DFT results

Formula  Space group  Case  Functional  Result
HfO2: polar orthorhombic HfO2 with 1 N and 3 H added, and 1 O removed, in charge state −1, structure 2386d2  -  -  r2SCAN  energy from the start -1.29 eV
Al2O3: the α-Al2O3(0001) surface with 2 Al and 2 F added, and 1 O removed, structure dbef3d  -  -  Ours   (PBEsol)  energy from the start -0.49 eV
yttrium(III) sulfide (Y₂S₃)  R3̄c, #167  -  r2SCAN+rVV10  net magnetic moment 0.00 μB per atom
Ca3 In2 O6  C2, #5  -  r2SCAN  volume 14.0 Å³ per atom
TiRu2Ge2  P4/mmm  -  r2SCAN  formation energy -0.47 eV per atom
(110)-oriented phi-AgIn₂ surface  -  -  PBE  surface energy 0.45 J/m²
LaFeSi  P4/nmm  no spin  PBE  calculated band gap 0.00 eV
Ru2 Si2 Y1  I4/mmm, #139  -  r2SCAN  density 6.97 g/cm³; cohesive energy 6.18 eV/atom; states at Fermi level 0.421 per eV per atom
boron monoselenide (BSe)  R3m, #160  -  optB88-vdW  density 4.49 g/cm³
Cu12 La7 O36 Sr5  C2, #5  compare: mixture  RPBE  band gap in RPBE 0.00 eV
Al primary knock-on atom in AlN  -  -  Ours   (PBE, frozen lattice)  displacement threshold 23.5 eV; least electron energy that displaces 235 keV; energy of the Frenkel pair 18.3 eV; barrier against return 5.18 eV
K2ZrBr2Cl4  P4/mnc  -  r2SCAN  electronic permittivity by r2SCAN 3.08